Computed values

PBEsol on HSE06 geometries predicts that F_i-Mo_In in bixbyite In2O3 (space group Ia-3, cubic) (charge +1, spin 1/2, on the In site with 6 O at a mean 2.19 Å, about C1 symmetry, nucleus: In with 6 O at 2.13 to 2.22 Å, 3.42 Å from the atom with the most spin) (remark: the isotropic part lacks core polarization) has an isotropic part of the ¹¹⁵In hyperfine interaction of 278 MHz and a ¹¹⁵In anisotropic HF coupling A_aniso (A∥ = A_iso + 2A_aniso) of 1.97 MHz.